In experiments on unstrained CaS (Fm-3m), the static permittivity is 9.3. CaS (space group Fm-3m) (at the lattice parameters of CaSe) was studied in DFT (PBE), where its ε_s equals 18. In the lab, unstrained ZnS (sphalerite, F-43m) shows a static permittivity of 8.3 (mineral). 4H-ZnS (space group P63mc) (+1.6% biaxial strain in the (0001) plane) was studied in DFT (PBE), where its ε_s equals 10.